Simulation summary

Calculations on a carbon divacancy (V_C–V_C) in 4H-CSi (4H polytype, charge +1, spin 1/2, on the hexagonal site of C and the quasi-cubic site of C, about Cs symmetry, nucleus: C with 4 Si at 1.88 to 1.89 Å, 4.69 Å from the atom with the most spin, mean of 2 alike) with PBEsol on HSE06 geometries yield an A_iso(¹³C) of 6.67 MHz, a ¹³C anisotropic hyperfine parameter b (A∥ = a + 2b) of 1.29 MHz and a site spin magnetisation (Voronoi-cell integration) of 0.012 electrons.
With r2SCAN on HSE06 geometries, we obtain for chlorine at a substitutional site (Cl_C) in cubic diamond (C) (charge -1, spin 1, about C2v symmetry, nucleus: C with 4 C at 1.53 to 1.59 Å, 3.7 Å from the atom with the most spin, mean of 2 alike) (remark: in a test radical the isotropic part was over 25% off the all-electron value) an A_iso(¹³C) of 16.6 MHz and a ¹³C anisotropic hyperfine parameter b (A∥ = a + 2b) of 0.48 MHz.